First-principles data

With DFT-LDA, we obtain for Ga2PN (No. 123) a V/N of 13 Å3/atom.

With DFT-LDA, we obtain for Hg2ZnSeTe2 (No. 8) a V/N of 30 Å3/atom.

Calculations on Sn8S3Se4Te (R3m) with DFT (PBEsol) yield a V/N of 26 Å3/atom.

Calculations on KCdBiCl6 (No. 149) with DFT (PBEsol) yield a formation enthalpy of -1.3 eV atom⁻¹.

Calculations on Ir2NiCoAl4 (No. 65) with AM05 yield a V/N of 12 Å3/atom.

With PET-MAD-S 1.6 (machine-learned potential), we obtain for LaAlWO6 (No. 149) a bulk modulus B of 150 GPa.

With Stillinger-Weber (force field), we obtain for CdHg3Se2Te2 (No. 35) a Hill shear modulus of 17.95 GPa, a polycrystalline Young's modulus (Hill) of 47.73 GPa, a νH of 0.329, a longitudinal sound speed in the polycrystalline material of 3.048 km/s, an isotropic aggregate VS of 1.538 km/s and a Debye temperature ΘD from the average sound velocity of 163.7 K.

With r2SCAN+SOC, we obtain for V2H (No. 12) a DOS near EF (about ±0.2 eV) of 0.699 states/eV per atom and an average Fermi velocity of 3.558 10⁵ m/s.

With GW (G0W0 from HSE06), we obtain for CaY2TiO6 (No. 146) (on the lattice of CaIn2TiO6) a theoretical direct gap Eg,dir of 6.443 eV.

With hybrid DFT (HSE06), we obtain for Ir2Cu2Ni (No. 166) a formation enthalpy of 0.1 eV atom⁻¹.

With PBEsol+D3, we obtain for ZnSb2Te (No. 160) a lowest optical-branch frequency at the BZ center (negative for an imaginary mode) of 39.13 1/cm.

With vdW-DF2, we obtain for Sr2MnSeO6 (I4/m) (remark: not the ground state) a formation enthalpy of -2.2 eV atom⁻¹.

Calculations on BaNa2La (No. 123) (on the lattice of BaCa2La) with DFT (PBEsol) yield a mean nearest-neighbour (NN) spacing of 3.771 Å and a mean distance d_avg of the 13 nearest atoms from the Na site of 4.008 Å.

Calculations on Ga2SSe2 (No. 44) with DFT (PBEsol) yield a V/N of 24 Å3/atom.

With DFT (r2SCAN), we obtain for zinc blende ZnS a direction-averaged lattice contribution to the thermal conductivity at 300 K of 37.38 W/mK and a mean κ_lat of the monoisotopic crystal at T = 300 K of 42.14 W/mK. In experiments on ZnS (F-43m), the thermal conductivity is 0.27 W/(cm K) (cubic, 300 K).

Calculations on zinc blende MgSe with PBEsol+D3(BJ) yield a V/N of 26 Å3/atom.

Calculations on Ag2HgSnS3Se (Cm) (+2% uniaxial strain along [010]) with DFT (r2SCAN) yield a cell parameter a of 8.296 Å, a b-axis lattice constant of 8.328 Å, a unit-cell parameter c of 7.228 Å, a density ρ of 5.748 g/cc, a mean nearest-neighbour (NN) spacing of 2.492 Å and a shortest Sn–X distance (X in the first shell) of 2.425 Å.

With vdW-DF2, we obtain for KNCO (No. 160) a theoretical band gap of 3.9 eV.

With PBEsol+DMFT, we obtain for VAu5 (P2/m) a highest long-lived on-site d-electron moment in the paramagnetic (PM) phase of 3.153 μB and a maximum short-time (τ = 0) d-shell moment of 3.353 μB.

With MACE-MPA-0 (machine-learned potential), we obtain for Sc6Sn2C (P-3m1) an elastic stiffness coefficient c44 of 31.24 GPa, a νH of 0.204, a longitudinal sound speed in the polycrystalline material of 4.960 km/s, an isotropic aggregate VS of 3.025 km/s and a Debye temperature ΘD from the average sound velocity of 361.7 K.

Calculations on TaPt2Ni (No. 139) with EAM (force field) (remark: doubtful: it relaxed to a cell whose proportions differ from the given one's by over 8%) yield a V/N of 14 Å3/atom.

Calculations on MnRh2In (R-3m) with AM05+SOC yield a magnetic moment of 0.0 Bohr magnetons per atom.

Calculations on Rb2SrIn (No. 123) with hybrid DFT (HSE06) (remark: without LO-TO splitting) yield a top zone-centre optical mode of 70 1/cm.

Calculations on AgZnAsO4 (No. 82) (+0.75% biaxial strain in the (001) plane) with PBEsol+D3 yield a theoretical band gap of 1.0 eV.